DFT results

| Compound | Symmetry | Method | Volume [Å³/atom] |
|---|---|---|---|
| Cs2PdBr2F2 | Pmm2 | r2SCAN+rVV10 | 30.2 |